First-principles data

Si(100)-(2×1), with one Cl on each dimer atom, etch step (*Si)2(*SiCl)CCl + HCl(g) → (*Si)(*SiCl)CHCl + *SiCl (HCl breaking the C-Si back bond; C in place of the reacting Si atom), 1.18 nm² cell by RPBE//r2SCAN+rVV10 (remark: not checked against measurements) => adsorption energy of the pre-reaction complex (negative if exothermic) 0.06 eV, E$_{rxn}$ (product minus isolated reactants) 0.66 eV
hydroxylated (101) surface of α-cristobalite SiO$_2$, 4.9 OH nm⁻², all single silanols, reaction O-MoCl4* + HCOOH → O-MoCl3(O2CH)* + HCl (co-reactant's ligand exchange; following O-H* + MoCl5 → O-MoCl4* + HCl; the grafted Mo is bonded to one O of the surface), lateral cell area of 1.63 nm² by HSE06-D3(BJ)//r2SCAN+rVV10 with a CCSD(T) cluster correction (remark: not checked against measurements) => precursor-state adsorption energy before reaction (negative = bound) -0.88 eV, reaction energy ΔE, separated reactants → adsorbed products (before desorption) -0.17 eV